Computed values

Within r2SCAN+U, the strontium cobalt fluoride SrCoF6 (R-3, No. 148) is found to have a pressure coefficient of the band gap dE_g/dP of -42.8 meV/GPa, a theoretical bandgap volume deformation potential αV of 1.05 eV, a theoretical derivative of the smallest direct gap with respect to ln V of 0.65 eV, a d ln μ/d ln V of the magnetic moment μ of 0.13 and a modulus of hydrostatic compression of 24.6 GPa.
the strontium zinc molybdenum oxide Sr2ZnMoO6 (P2_1/c, No. 14) was studied in r2SCAN meta-GGA, where its pressure coefficient of the band gap dE_g/dP equals -14.2 meV/GPa, its theoretical bandgap volume deformation potential αV equals 2.11 eV, its theoretical derivative of the smallest direct gap with respect to ln V equals 1.87 eV and its modulus of hydrostatic compression equals 149 GPa.
Within r2SCAN meta-GGA, RbBe2F5 (C2) is found to have a pressure coefficient of the band gap dE_g/dP of 247 meV/GPa, a theoretical bandgap volume deformation potential αV of -4.56 eV, a theoretical derivative of the smallest direct gap with respect to ln V of -4.51 eV and a modulus of hydrostatic compression of 18.5 GPa.
the sodium iron oxide NaFe2O3 (P2_1/m, No. 11) was studied in r2SCAN+U, where its pressure coefficient of the band gap dE_g/dP equals -13.9 meV/GPa, its theoretical bandgap volume deformation potential αV equals 1.79 eV, its theoretical derivative of the smallest direct gap with respect to ln V equals 0.85 eV, its d ln μ/d ln V of the magnetic moment μ equals 0.10 and its modulus of hydrostatic compression equals 129 GPa.
Cs2Cu(SeO4)2·4H2O (P21/c) was studied in r2SCAN meta-GGA, where its pressure coefficient of the band gap dE_g/dP equals -182 meV/GPa, its theoretical bandgap volume deformation potential αV equals 3.83 eV, its theoretical derivative of the smallest direct gap with respect to ln V equals 3.83 eV and its modulus of hydrostatic compression equals 21.0 GPa.
ordered Cd0.5Zn0.5O (R3m, No. 160) was studied in r2SCAN meta-GGA, where its pressure coefficient of the band gap dE_g/dP equals 1.0 meV/GPa, its theoretical bandgap volume deformation potential αV equals -0.12 eV, its theoretical derivative of the smallest direct gap with respect to ln V equals -0.12 eV and its modulus of hydrostatic compression equals 119 GPa.
Within r2SCAN meta-GGA, ordered Sr0.5Ca0.5O (R-3m, No. 166) is found to have a pressure coefficient of the band gap dE_g/dP of -5.0 meV/GPa, a theoretical bandgap volume deformation potential αV of 0.52 eV, a theoretical derivative of the smallest direct gap with respect to ln V of 0.95 eV and a modulus of hydrostatic compression of 104 GPa.
Within r2SCAN meta-GGA, HfZrON2 (I4mm) is found to have a pressure coefficient of the band gap dE_g/dP of 7.7 meV/GPa, a theoretical bandgap volume deformation potential αV of -1.24 eV, a theoretical derivative of the smallest direct gap with respect to ln V of -1.44 eV and a modulus of hydrostatic compression of 161 GPa.
Within r2SCAN meta-GGA, SnK2Si3O9 (R3, No. 146) is found to have a pressure coefficient of the band gap dE_g/dP of 79.5 meV/GPa, a theoretical bandgap volume deformation potential αV of -3.91 eV, a theoretical derivative of the smallest direct gap with respect to ln V of -3.68 eV and a modulus of hydrostatic compression of 49.2 GPa.
Within r2SCAN+rVV10, the strontium magnesium bismuth antimonide Sr2MgBiSb (Cmc2_1, No. 36) is found to have a pressure coefficient of the band gap dE_g/dP of -171 meV/GPa, a theoretical bandgap volume deformation potential αV of 5.06 eV and a modulus of hydrostatic compression of 29.7 GPa.
Within r2SCAN+U, BaCo2V2O8 (R-3) is found to have a pressure coefficient of the band gap dE_g/dP of -9.7 meV/GPa, a theoretical bandgap volume deformation potential αV of 0.63 eV, a theoretical derivative of the smallest direct gap with respect to ln V of 0.56 eV, a d ln μ/d ln V of the magnetic moment μ of 0.04 and a modulus of hydrostatic compression of 65.4 GPa.
AgCoPdO4 (Imma) was studied in r2SCAN+U, where its pressure coefficient of the band gap dE_g/dP equals -3.7 meV/GPa, its theoretical bandgap volume deformation potential αV equals 0.64 eV, its theoretical derivative of the smallest direct gap with respect to ln V equals 0.18 eV and its modulus of hydrostatic compression equals 174 GPa.
the magnesium tungsten oxide Mg2WO5 (Cmcm, No. 63) was studied in r2SCAN meta-GGA, where its pressure coefficient of the band gap dE_g/dP equals -5.2 meV/GPa, its theoretical bandgap volume deformation potential αV equals 0.64 eV, its theoretical derivative of the smallest direct gap with respect to ln V equals -0.09 eV and its modulus of hydrostatic compression equals 125 GPa.
C9H13N5S2 (P-1, No. 2) was studied in r2SCAN+rVV10, where its pressure coefficient of the band gap dE_g/dP equals -68.5 meV/GPa, its theoretical bandgap volume deformation potential αV equals 0.87 eV, its theoretical derivative of the smallest direct gap with respect to ln V equals 0.64 eV and its modulus of hydrostatic compression equals 12.8 GPa.
Within r2SCAN meta-GGA, SrCaSi (Pnma) is found to have a pressure coefficient of the band gap dE_g/dP of -28.8 meV/GPa, a theoretical bandgap volume deformation potential αV of 1.07 eV, a theoretical derivative of the smallest direct gap with respect to ln V of 1.10 eV and a modulus of hydrostatic compression of 37.1 GPa.
Within r2SCAN meta-GGA, the silver copper tantalum sulfide AgCu2TaS4 (P-42m, No. 111) is found to have a pressure coefficient of the band gap dE_g/dP of -20.1 meV/GPa, a theoretical bandgap volume deformation potential αV of 0.70 eV, a theoretical derivative of the smallest direct gap with respect to ln V of 0.62 eV and a modulus of hydrostatic compression of 34.6 GPa.
Rb2TeBr2Cl4 (I4/m, No. 87) was studied in r2SCAN+rVV10, where its pressure coefficient of the band gap dE_g/dP equals -144 meV/GPa, its theoretical bandgap volume deformation potential αV equals 2.31 eV, its theoretical derivative of the smallest direct gap with respect to ln V equals 1.19 eV and its modulus of hydrostatic compression equals 16.1 GPa.
Within r2SCAN meta-GGA, V2MnSe2S2 (C2/m, No. 12) is found to have a pressure coefficient of the band gap dE_g/dP of -11.2 meV/GPa, a theoretical bandgap volume deformation potential αV of 0.80 eV, a theoretical derivative of the smallest direct gap with respect to ln V of 1.10 eV, a d ln μ/d ln V of the magnetic moment μ of 0.47 and a modulus of hydrostatic compression of 71.9 GPa.
Cs4TlBr5 (I4) was studied in r2SCAN+rVV10, where its pressure coefficient of the band gap dE_g/dP equals -86.4 meV/GPa, its theoretical bandgap volume deformation potential αV equals 1.22 eV, its theoretical derivative of the smallest direct gap with respect to ln V equals 1.22 eV and its modulus of hydrostatic compression equals 14.1 GPa.
IrSe2F (C2/m, No. 12) was studied in r2SCAN meta-GGA, where its pressure coefficient of the band gap dE_g/dP equals 1.1 meV/GPa, its theoretical bandgap volume deformation potential αV equals -0.09 eV, its theoretical derivative of the smallest direct gap with respect to ln V equals 1.46 eV and its modulus of hydrostatic compression equals 78.3 GPa.
Ca3N2 (calcium nitride) (R-3c, No. 167) was studied in r2SCAN meta-GGA, where its pressure coefficient of the band gap dE_g/dP equals 37.5 meV/GPa, its theoretical bandgap volume deformation potential αV equals -2.87 eV, its theoretical derivative of the smallest direct gap with respect to ln V equals -3.16 eV and its modulus of hydrostatic compression equals 76.6 GPa.
Within r2SCAN+rVV10, BiInSe3 (R3m) is found to have a pressure coefficient of the band gap dE_g/dP of -78.2 meV/GPa, a theoretical bandgap volume deformation potential αV of 2.44 eV, a theoretical derivative of the smallest direct gap with respect to ln V of 2.61 eV and a modulus of hydrostatic compression of 31.2 GPa.
Within r2SCAN+rVV10, EuBr2 (europium(II) bromide) (P4/n, No. 85) is found to have a pressure coefficient of the band gap dE_g/dP of -111 meV/GPa, a theoretical bandgap volume deformation potential αV of 3.25 eV, a theoretical derivative of the smallest direct gap with respect to ln V of 3.21 eV, a d ln μ/d ln V of the magnetic moment μ of 0.00 and a modulus of hydrostatic compression of 29.2 GPa.
pyrargyrite (silver thioantimonite) was studied in r2SCAN+rVV10, where its pressure coefficient of the band gap dE_g/dP equals -110 meV/GPa, its theoretical bandgap volume deformation potential αV equals 3.92 eV, its theoretical derivative of the smallest direct gap with respect to ln V equals 4.00 eV and its modulus of hydrostatic compression equals 35.6 GPa.
NbSbO4 (Pnna, No. 52) was studied in r2SCAN meta-GGA, where its pressure coefficient of the band gap dE_g/dP equals 2.0 meV/GPa, its theoretical bandgap volume deformation potential αV equals -0.17 eV, its theoretical derivative of the smallest direct gap with respect to ln V equals 1.10 eV and its modulus of hydrostatic compression equals 86.1 GPa.
Within r2SCAN+U, Fe4Cu2CaBa4F28 (C2, No. 5) is found to have a pressure coefficient of the band gap dE_g/dP of -22.1 meV/GPa, a theoretical bandgap volume deformation potential αV of 0.96 eV, a theoretical derivative of the smallest direct gap with respect to ln V of 0.99 eV, a d ln μ/d ln V of the magnetic moment μ of -0.02 and a modulus of hydrostatic compression of 43.6 GPa.
Within r2SCAN+U, the calcium magnesium manganese oxide CaMg14MnO16 (P4/mmm, No. 123) is found to have a pressure coefficient of the band gap dE_g/dP of 27.1 meV/GPa, a theoretical bandgap volume deformation potential αV of -4.35 eV, a d ln μ/d ln V of the magnetic moment μ of 0.04 and a modulus of hydrostatic compression of 161 GPa.
La4N2Se3 (C2/m, No. 12) was studied in r2SCAN+rVV10, where its pressure coefficient of the band gap dE_g/dP equals -117 meV/GPa, its theoretical bandgap volume deformation potential αV equals 5.05 eV and its modulus of hydrostatic compression equals 43.3 GPa.
Within r2SCAN meta-GGA, the magnesium indium aluminum sulfide MgInAlS4 (Imma, No. 74) is found to have a pressure coefficient of the band gap dE_g/dP of 2.8 meV/GPa, a theoretical bandgap volume deformation potential αV of -0.23 eV, a theoretical derivative of the smallest direct gap with respect to ln V of -0.23 eV and a modulus of hydrostatic compression of 83.2 GPa.
Mn2SnV3P6O24 (P1, No. 1) was studied in r2SCAN+U, where its pressure coefficient of the band gap dE_g/dP equals -3.8 meV/GPa, its theoretical bandgap volume deformation potential αV equals 0.54 eV, its theoretical derivative of the smallest direct gap with respect to ln V equals 0.52 eV, its d ln μ/d ln V of the magnetic moment μ equals 0.13 and its modulus of hydrostatic compression equals 142 GPa.
C10H18Cu2N4O10 (P-1, No. 2) was studied in r2SCAN+rVV10, where its pressure coefficient of the band gap dE_g/dP equals -11.4 meV/GPa, its theoretical bandgap volume deformation potential αV equals 0.27 eV, its theoretical derivative of the smallest direct gap with respect to ln V equals -0.54 eV, its d ln μ/d ln V of the magnetic moment μ equals 0.02 and its modulus of hydrostatic compression equals 23.6 GPa.
LaAgSe2O8 (P-3m1, No. 164) was studied in r2SCAN meta-GGA, where its pressure coefficient of the band gap dE_g/dP equals -37.4 meV/GPa, its theoretical bandgap volume deformation potential αV equals 1.89 eV, its theoretical derivative of the smallest direct gap with respect to ln V equals 1.89 eV and its modulus of hydrostatic compression equals 50.6 GPa.